According to r2SCAN meta-GGA, ZrPdNi2Si4 (space group Pm) (+4.5% biaxial strain in the (001) plane) has a mean density of states in a window of roughly ±0.4 eV centred on E_F of 0.415 states/eV per atom, a strain energy of 21.02 meV atom⁻¹ and an average of the two in-plane principal stresses (tension taken as positive) of 4.550 GPa.